Simulation summary

Formula & System & Theory & Calculated E$_{g}$ (at the transition state) [eV] \\
\hline
wz-GaN:Sr,Ge with 12.5% Sr and 12.5% Ge as percentages of all cation sites & stress-free, one quasi-random Ga36Sr6Ge6N48 cell, uniform polarization reversal through the layered hexagonal structure & HSE06 on r²SCAN+rVV10 geometries & 1.93 \\